Computed values

| Formula | Symmetry | System | Method | Remark | Result |
|---|---|---|---|---|---|
| cubic Pd₂Na | Fd3̄m, cubic | - | GGA-PBEsol | - | density of states within about 0.2 eV of the Fermi level 0.498 states/eV per atom; shear modulus (Hill average) 48.73 GPa; Young's modulus (Hill average) 125.0 GPa; elastic constant C11 146.6 GPa; elastic constant C12 70.84 GPa; elastic constant C44 57.70 GPa |
| Na3CdF6 | R3 | - | WC | doubtful: the average over energy may be far from the value at the Fermi level itself, and can even change the other way | density of states within about 0.2 eV of the Fermi level 1.038 states/eV per atom |
| Pt2Sn | I4/mmm | - | GGA-PBEsol | - | density of states within about 0.2 eV of the Fermi level 0.352 states/eV per atom; mean Fermi velocity 10.46 10⁵ m/s; Drude plasma energy (mean over directions) 7.514 eV; Drude plasma energy (in the basal plane) 6.973 eV; Drude plasma energy (along c) 8.495 eV; resistivity times mean free path, ρλ (mean over directions) 9.504 10⁻¹⁶ Ω m² |
| InGaB2P4 | Amm2 | - | AM05 | - | density of states within about 0.2 eV of the Fermi level 0.017 states/eV per atom |
| cubic perovskite NbBaO₃ | - | under an applied pressure of 5 GPa | GGA-PBEsol | - | density of states within about 0.2 eV of the Fermi level 0.234 states/eV per atom; shear modulus (Hill average) 103.0 GPa; Young's modulus (Hill average) 265.7 GPa; elastic constant C11 394.6 GPa; elastic constant C12 117.5 GPa; elastic constant C44 84.40 GPa |
| cubic W₅Ta₃ | Im3̄m, cubic | - | r²SCAN | - | density of states within about 0.2 eV of the Fermi level 0.499 states/eV per atom |
| rhombohedral antimony | R3̄m, rhombohedral | +0.5% (112̄0) biaxial strain | DFT-LDA | doubtful: the k-mesh, or the interpolation on it, may be too coarse | density of states within about 0.2 eV of the Fermi level 0.073 states/eV per atom |
| trigonal Ga₃NPSb | P3m1, trigonal | under an applied pressure of 2 GPa | DFT-LDA | - | density of states within about 0.2 eV of the Fermi level 0.175 states/eV per atom |
| tetragonal RuMoBaAs₂ | I4̄m2, tetragonal | - | mBEEF | - | density of states within about 0.2 eV of the Fermi level 0.831 states/eV per atom |
| tetragonal AlNi₇ | I4/mmm, tetragonal | -0.75% (100) biaxial strain | HSE | - | density of states within about 0.2 eV of the Fermi level 0.275 states/eV per atom; spin polarisation near the Fermi level -8.16 %; largest spin moment on one atom 0.984 μB |
| tetragonal Zn₂RuZr₃ | P4/mmm, tetragonal | - | r2SCAN+rVV10 | - | density of states within about 0.2 eV of the Fermi level 0.356 states/eV per atom |
| orthorhombic V₃C | Cmcm, orthorhombic | - | GGA-PBEsol | - | density of states within about 0.2 eV of the Fermi level 0.529 states/eV per atom; shear modulus (Hill average) 143.5 GPa; Young's modulus (Hill average) 364.5 GPa; Poisson's ratio (Hill average) 0.270; longitudinal speed of sound in a polycrystal 8.365 km/s; transverse speed of sound in a polycrystal 4.695 km/s |
| rhombohedral TaScC₂ | R3m, rhombohedral | - | GGA-PBEsol | - | density of states within about 0.2 eV of the Fermi level 0.344 states/eV per atom; mean Fermi velocity 2.293 10⁵ m/s; Drude plasma energy (mean over directions) 1.573 eV; Drude plasma energy (in the basal plane) 1.530 eV; Drude plasma energy (along c) 1.655 eV; resistivity times mean free path, ρλ (mean over directions) 33.52 10⁻¹⁶ Ω m² |
| rhombohedral AlGaNAs | R3m, rhombohedral | - | DFT-LDA | - | density of states within about 0.2 eV of the Fermi level 0.155 states/eV per atom; mean Fermi velocity 5.109 10⁵ m/s |
| hexagonal Sb₂Te | P3̄m1, trigonal | -0.8% [11̄00] uniaxial strain | rVV10 | - | density of states within about 0.2 eV of the Fermi level 0.060 states/eV per atom; energy relative to the unstrained cell 0.343 meV/atom; uniaxial stress, positive in tension -0.368 GPa |
| tetragonal GaMnV | I4mm, tetragonal | -0.75% [001] uniaxial strain | MN15-L | - | density of states within about 0.2 eV of the Fermi level 0.930 states/eV per atom; mean Fermi velocity 2.479 10⁵ m/s |
| trigonal MoSnS₃Te | P3m1, trigonal | under an applied pressure of 4 GPa | optB88-vdW | doubtful | density of states within about 0.2 eV of the Fermi level 0.454 states/eV per atom |
| Bi2Te3-type indium(III) telluride | R3̄m, rhombohedral | -2.4% [0001] uniaxial strain | rVV10 | - | density of states within about 0.2 eV of the Fermi level 0.322 states/eV per atom; energy relative to the unstrained cell 1.942 meV/atom; uniaxial stress, positive in tension -0.826 GPa |
| monoclinic Ta₄CN₃ | Pm, monoclinic | - | GGA-PBEsol | - | density of states within about 0.2 eV of the Fermi level 0.430 states/eV per atom; shear modulus (Hill average) 88.88 GPa; Young's modulus (Hill average) 243.1 GPa; Poisson's ratio (Hill average) 0.367; longitudinal speed of sound in a polycrystal 5.537 km/s; transverse speed of sound in a polycrystal 2.535 km/s |
| tetragonal TiTa₂Mg | P4/mmm, tetragonal | - | GGA-PBEsol | - | density of states within about 0.2 eV of the Fermi level 1.040 states/eV per atom; mean Fermi velocity 2.612 10⁵ m/s; elastic constant C11 239.2 GPa; elastic constant C12 80.18 GPa; elastic constant C13 73.16 GPa; elastic constant C33 218.0 GPa |
| cubic InPd₃ | Pm3̄m, cubic | +0.8% [110] uniaxial strain | GGA-PBEsol | - | density of states within about 0.2 eV of the Fermi level 0.828 states/eV per atom; mean Fermi velocity 3.504 10⁵ m/s; energy relative to the unstrained cell 0.354 meV/atom; uniaxial stress, positive in tension 0.930 GPa |
| hexagonal Ag₅Rb | P6/mmm, hexagonal | - | GGA-PBEsol | doubtful | density of states within about 0.2 eV of the Fermi level 0.234 states/eV per atom |
| cubic Nb₂TaTi | Fm3̄m, cubic | - | r²SCAN | - | density of states within about 0.2 eV of the Fermi level 1.771 states/eV per atom; mean Fermi velocity 4.152 10⁵ m/s |
| trigonal GaPd₃Mg₂ | P3̄m1, trigonal | at the lattice parameters of Mg₂Pd₃Sn | HSE | - | density of states within about 0.2 eV of the Fermi level 0.322 states/eV per atom |